Simulation summary

HSE06+SOC gives the junction between AlGaP (56.25% Al) and Al₀.₉₃₇₅Ga₀.₀₆₂₅As₀.₃₁₂₅P₀.₆₈₇₅, strained to GaP (001) a conduction band step from Al₀.₅₆₂₅Ga₀.₄₃₇₅P to Al₀.₉₃₇₅Ga₀.₀₆₂₅As₀.₃₁₂₅P₀.₆₈₇₅ of -0.213 eV, a valence band step from Al₀.₉₃₇₅Ga₀.₀₆₂₅As₀.₃₁₂₅P₀.₆₈₇₅ to Al₀.₅₆₂₅Ga₀.₄₃₇₅P of -0.0496 eV, a calculated bandgap of Al₀.₅₆₂₅Ga₀.₄₃₇₅P of 2.21 eV and a calculated bandgap of Al₀.₉₃₇₅Ga₀.₀₆₂₅As₀.₃₁₂₅P₀.₆₈₇₅ of 1.95 eV.
HSE06+SOC predicts that the junction between ZnCdSe (31.25% Zn) and Zn₀.₂₅Cd₀.₄₃₇₅Mg₀.₃₁₂₅S₀.₃₇₅Se₀.₆₂₅, strained to InP (001) has a conduction band step from Zn₀.₃₁₂₅Cd₀.₆₈₇₅Se to Zn₀.₂₅Cd₀.₄₃₇₅Mg₀.₃₁₂₅S₀.₃₇₅Se₀.₆₂₅ of 0.353 eV, a valence band step from Zn₀.₂₅Cd₀.₄₃₇₅Mg₀.₃₁₂₅S₀.₃₇₅Se₀.₆₂₅ to Zn₀.₃₁₂₅Cd₀.₆₈₇₅Se of 0.445 eV, a calculated bandgap of Zn₀.₃₁₂₅Cd₀.₆₈₇₅Se of 1.56 eV and a calculated bandgap of Zn₀.₂₅Cd₀.₄₃₇₅Mg₀.₃₁₂₅S₀.₃₇₅Se₀.₆₂₅ of 2.35 eV.
HSE06+SOC gives the junction between AlGaSb (93.75% Al) and In₀.₇₅Ga₀.₂₅As₀.₈₇₅Sb₀.₁₂₅, strained to AlSb (001) (remark: a layer has next to no gap) a conduction band step from Al₀.₉₃₇₅Ga₀.₀₆₂₅Sb to In₀.₇₅Ga₀.₂₅As₀.₈₇₅Sb₀.₁₂₅ of -1.43 eV, a valence band step from In₀.₇₅Ga₀.₂₅As₀.₈₇₅Sb₀.₁₂₅ to Al₀.₉₃₇₅Ga₀.₀₆₂₅Sb of -0.0347 eV, a calculated bandgap of Al₀.₉₃₇₅Ga₀.₀₆₂₅Sb of 1.50 eV and a calculated bandgap of In₀.₇₅Ga₀.₂₅As₀.₈₇₅Sb₀.₁₂₅ of 0.0281 eV.
a dielectric-dependent hybrid+SOC predicts that the junction between SrZr₀.₂₅Ti₀.₇₅O₃ and KNbO₃, strained to SrTiO₃ (001) (remark: this method failed a lab check: barrier for electrons) has a conduction band step from SrZr₀.₂₅Ti₀.₇₅O₃ to KNbO₃ of -0.662 eV.
HSE06+SOC predicts that the junction between MgSTe (68.75% Te) and ZnMgTe (68.75% Zn), strained to MgS₀.₃₁₂₅Te₀.₆₈₇₅ (001) has a conduction band step from MgS₀.₃₁₂₅Te₀.₆₈₇₅ to Zn₀.₆₈₇₅Mg₀.₃₁₂₅Te of -0.0249 eV, a valence band step from Zn₀.₆₈₇₅Mg₀.₃₁₂₅Te to MgS₀.₃₁₂₅Te₀.₆₈₇₅ of -0.521 eV, a calculated bandgap of MgS₀.₃₁₂₅Te₀.₆₈₇₅ of 2.74 eV and a calculated bandgap of Zn₀.₆₈₇₅Mg₀.₃₁₂₅Te of 2.20 eV.
a dielectric-dependent hybrid+SOC predicts that the junction between β-(In0.125Ga0.875)2O3 and β-Al0.25In0.5Ga1.25O3, strained to β-(In0.125Ga0.875)2O3 (010) has a conduction band step from β-(In0.125Ga0.875)2O3 to β-Al0.25In0.5Ga1.25O3 of -0.0398 eV, a calculated bandgap of β-(In0.125Ga0.875)2O3 of 4.75 eV and a calculated bandgap of β-Al₀.₂₅In₀.₅Ga₁.₂₅O₃ of 4.57 eV.
HSE06+SOC predicts that the junction between AlAs₀.₃₇₅P₀.₃₇₅Sb₀.₂₅ and AlAsP (37.5% P), strained to GaAs (001) has a conduction band step from AlAs₀.₃₇₅P₀.₃₇₅Sb₀.₂₅ to AlAs₀.₆₂₅P₀.₃₇₅ of -0.0521 eV, a valence band step from AlAs₀.₆₂₅P₀.₃₇₅ to AlAs₀.₃₇₅P₀.₃₇₅Sb₀.₂₅ of 0.506 eV, a calculated bandgap of AlAs₀.₃₇₅P₀.₃₇₅Sb₀.₂₅ of 1.48 eV and a calculated bandgap of AlAs₀.₆₂₅P₀.₃₇₅ of 1.93 eV.
HSE06+SOC gives the junction between AlGaAs (25% Al) and AlGaAs (87.5% Al), strained to Al₀.₈₇₅Ga₀.₁₂₅As (001) a conduction band step from Al₀.₂₅Ga₀.₇₅As to Al₀.₈₇₅Ga₀.₁₂₅As of 0.00982 eV, a valence band step from Al₀.₈₇₅Ga₀.₁₂₅As to Al₀.₂₅Ga₀.₇₅As of 0.375 eV, a calculated bandgap of Al₀.₂₅Ga₀.₇₅As of 1.60 eV and a calculated bandgap of Al₀.₈₇₅Ga₀.₁₂₅As of 1.98 eV.
HSE06+SOC gives the junction between GaSb and InPSb (43.75% Sb), strained to GaSb (001) a conduction band step from GaSb to InP₀.₅₆₂₅Sb₀.₄₃₇₅ of -0.413 eV, a valence band step from InP₀.₅₆₂₅Sb₀.₄₃₇₅ to GaSb of 0.337 eV, a calculated bandgap of GaSb of 0.589 eV and a calculated bandgap of InP₀.₅₆₂₅Sb₀.₄₃₇₅ of 0.513 eV.
HSE06+SOC gives the junction between InAlP (81.25% In) and InAlAs (68.75% In), strained to InP (110) a conduction band step from In₀.₈₁₂₅Al₀.₁₈₇₅P to In₀.₆₈₇₅Al₀.₃₁₂₅As of -0.165 eV, a valence band step from In₀.₆₈₇₅Al₀.₃₁₂₅As to In₀.₈₁₂₅Al₀.₁₈₇₅P of -0.425 eV, a calculated bandgap of In₀.₈₁₂₅Al₀.₁₈₇₅P of 1.61 eV and a calculated bandgap of In₀.₆₈₇₅Al₀.₃₁₂₅As of 1.02 eV.
HSE06+SOC predicts that the junction between AlGaN (56.25% Al) and InAlN (18.75% In), strained to GaN (0001) has a conduction band step from Al₀.₅₆₂₅Ga₀.₄₃₇₅N to In₀.₁₈₇₅Al₀.₈₁₂₅N of -0.375 eV and a calculated bandgap of Al₀.₅₆₂₅Ga₀.₄₃₇₅N of 4.22 eV.
HSE06+SOC gives the junction between AlAsP (25% P) and Ge, strained to AlAs₀.₇₅P₀.₂₅ (110) (remark: this method failed a lab check: barrier for electrons) a conduction band step from AlAs₀.₇₅P₀.₂₅ to Ge of 0.0697 eV.
a dielectric-dependent hybrid+SOC gives the junction between BaTiO₃ and Ba₀.₅Ca₀.₅TiO₃, strained to Ba₀.₅Ca₀.₅TiO₃ (001) (remark: this method failed a lab check: barrier for electrons) a conduction band step from BaTiO₃ to Ba₀.₅Ca₀.₅TiO₃ of 0.0755 eV.
HSE06+SOC predicts that the junction between AlGaN (25% Al) and In₀.₀₆₂₅Al₀.₁₂₅Ga₀.₈₁₂₅N, strained to GaN (101̄0) has a conduction band step from Al₀.₂₅Ga₀.₇₅N to In₀.₀₆₂₅Al₀.₁₂₅Ga₀.₈₁₂₅N of -0.280 eV, a calculated bandgap of Al₀.₂₅Ga₀.₇₅N of 3.62 eV and a calculated bandgap of In₀.₀₆₂₅Al₀.₁₂₅Ga₀.₈₁₂₅N of 3.19 eV.
HSE06+SOC gives the junction between CdS₀.₅Se₀.₂₅Te₀.₂₅ and Zn₀.₆₂₅Mg₀.₃₇₅S₀.₁₈₇₅Te₀.₈₁₂₅, strained to CdSe (001) a conduction band step from CdS₀.₅Se₀.₂₅Te₀.₂₅ to Zn₀.₆₂₅Mg₀.₃₇₅S₀.₁₈₇₅Te₀.₈₁₂₅ of 0.955 eV, a valence band step from Zn₀.₆₂₅Mg₀.₃₇₅S₀.₁₈₇₅Te₀.₈₁₂₅ to CdS₀.₅Se₀.₂₅Te₀.₂₅ of -0.241 eV, a calculated bandgap of CdS₀.₅Se₀.₂₅Te₀.₂₅ of 1.38 eV and a calculated bandgap of Zn₀.₆₂₅Mg₀.₃₇₅S₀.₁₈₇₅Te₀.₈₁₂₅ of 2.09 eV.
HSE06+SOC predicts that the junction between In₀.₁₈₇₅Al₀.₁₂₅Ga₀.₆₈₇₅As₀.₆₂₅P₀.₃₇₅ and GaAsP (68.75% P), strained to GaAs (001) has a conduction band step from In₀.₁₈₇₅Al₀.₁₂₅Ga₀.₆₈₇₅As₀.₆₂₅P₀.₃₇₅ to GaAs₀.₃₁₂₅P₀.₆₈₇₅ of 0.0450 eV, a valence band step from GaAs₀.₃₁₂₅P₀.₆₈₇₅ to In₀.₁₈₇₅Al₀.₁₂₅Ga₀.₆₈₇₅As₀.₆₂₅P₀.₃₇₅ of -0.0330 eV, a calculated bandgap of In₀.₁₈₇₅Al₀.₁₂₅Ga₀.₆₈₇₅As₀.₆₂₅P₀.₃₇₅ of 1.64 eV and a calculated bandgap of GaAs₀.₃₁₂₅P₀.₆₈₇₅ of 1.66 eV.
In the lab, the interface of AlAs with GaAs shows a valence band offset of 0.45 eV (in size, p-p heterojunction, charge transport analysis). In the lab, the interface of GaAs with AlAs shows a conduction band offset of 0.29 eV (AlAs's edge is the higher, 300 K). HSE06+SOC gives the junction between AlAs and GaAs, strained to In₀.₂₀₅Ga₀.₇₉₅As (001) a conduction band step from AlAs to GaAs of -0.204 eV, a valence band step from GaAs to AlAs of -0.600 eV, a calculated bandgap of AlAs of 1.88 eV and a calculated bandgap of GaAs of 1.08 eV.
HSE06+SOC gives Zn0.5Cd0.5Se/Zn0.5625Mg0.4375Se on InP(001) a conduction band step from Zn₀.₅Cd₀.₅Se to Zn₀.₅₆₂₅Mg₀.₄₃₇₅Se of 0.614 eV, a valence band step from Zn₀.₅₆₂₅Mg₀.₄₃₇₅Se to Zn₀.₅Cd₀.₅Se of 0.280 eV, a calculated bandgap of Zn₀.₅Cd₀.₅Se of 1.75 eV and a calculated bandgap of Zn₀.₅₆₂₅Mg₀.₄₃₇₅Se of 2.64 eV.
HSE06+SOC gives the junction between AlGaSb (43.75% Al) and InAlSb (31.25% In), strained to In₀.₃₁₂₅Ga₀.₆₈₇₅Sb (110) a conduction band step from Al₀.₄₃₇₅Ga₀.₅₆₂₅Sb to In₀.₃₁₂₅Al₀.₆₈₇₅Sb of 0.347 eV, a valence band step from In₀.₃₁₂₅Al₀.₆₈₇₅Sb to Al₀.₄₃₇₅Ga₀.₅₆₂₅Sb of 0.114 eV, a calculated bandgap of Al₀.₄₃₇₅Ga₀.₅₆₂₅Sb of 0.840 eV and a calculated bandgap of In₀.₃₁₂₅Al₀.₆₈₇₅Sb of 1.30 eV.
Measurements on the interface of AlSb with InAs find a conduction band offset of 1.35 eV (AlSb's edge is the higher, InAs Gamma minimum to AlSb X minima) and a valence band offset of 0.18 eV (AlSb's edge is the higher, (001) face). HSE06+SOC gives the junction between AlSb and InAs, strained to In₀.₉₇Ga₀.₀₃As (110) a conduction band step from AlSb to InAs of -1.29 eV, a valence band step from InAs to AlSb of 0.283 eV, a calculated bandgap of AlSb of 1.32 eV and a calculated bandgap of InAs of 0.307 eV.
HSE06+SOC predicts that the junction between ZnO and MgZnO (18.75% Mg), strained to Mg₀.₃₁₂₅Zn₀.₆₈₇₅O (0001) has a conduction band step from ZnO to Mg₀.₁₈₇₅Zn₀.₈₁₂₅O of 0.246 eV, a calculated bandgap of ZnO of 2.47 eV and a calculated bandgap of Mg₀.₁₈₇₅Zn₀.₈₁₂₅O of 2.86 eV.
HSE06+SOC predicts that In0.875Ga0.125As/In0.4375Ga0.5625As0.3125Sb0.6875 on InAs0.8125Sb0.1875(110) (remark: a layer has next to no gap) has a conduction band step from In₀.₈₇₅Ga₀.₁₂₅As to In₀.₄₃₇₅Ga₀.₅₆₂₅As₀.₃₁₂₅Sb₀.₆₈₇₅ of 0.566 eV, a valence band step from In₀.₄₃₇₅Ga₀.₅₆₂₅As₀.₃₁₂₅Sb₀.₆₈₇₅ to In₀.₈₇₅Ga₀.₁₂₅As of -0.398 eV, a calculated bandgap of In₀.₈₇₅Ga₀.₁₂₅As of 0.0370 eV and a calculated bandgap of In₀.₄₃₇₅Ga₀.₅₆₂₅As₀.₃₁₂₅Sb₀.₆₈₇₅ of 0.204 eV.
a dielectric-dependent hybrid+SOC gives the junction between β-AlGaO₃ and β-Al₀.₂₅In₀.₂₅Ga₁.₅O₃, strained to β-Ga₂O₃ (010) a conduction band step from β-AlGaO₃ to β-Al₀.₂₅In₀.₂₅Ga₁.₅O₃ of -1.10 eV, a calculated bandgap of β-AlGaO₃ of 6.12 eV and a calculated bandgap of β-Al₀.₂₅In₀.₂₅Ga₁.₅O₃ of 5.02 eV.
HSE06+SOC predicts that the junction between GaSb and AlAsSb (87.5% Sb), strained to InAs (110) has a conduction band step from GaSb to AlAs₀.₁₂₅Sb₀.₈₇₅ of 0.338 eV, a valence band step from AlAs₀.₁₂₅Sb₀.₈₇₅ to GaSb of 0.531 eV, a calculated bandgap of GaSb of 0.619 eV and a calculated bandgap of AlAs₀.₁₂₅Sb₀.₈₇₅ of 1.49 eV.